DFT results

RPBE gives a nearest-neighbor V$_{\mathrm{Ru}}$–C$_{\mathrm{i}}$ pair in hexagonal Ru in P6$_3$/mmc, no. 194 (remark: not checked against measurements) a formation energy relative to the most stable C site of 1.78 eV. RPBE predicts that the defect formed when C substituted on the Al site rearranges in rhombohedral MoAl$_5$ in R$\bar{3}$c, no. 167 (started at Al(12c)) (remark: not checked against measurements; a host atom left its site as it relaxed) has a relative formation energy of C (most stable site = 0) under extreme Al-rich conditions, at which a native defect forms at no energy cost of 1.29 eV, a relative formation energy of C (most stable site = 0) under extreme Mo-rich conditions, at which a native defect forms at no energy cost of 0.62 eV and a formation energy above that of the most favorable C site, for chemical potentials at the middle of their allowed range of 0.87 eV.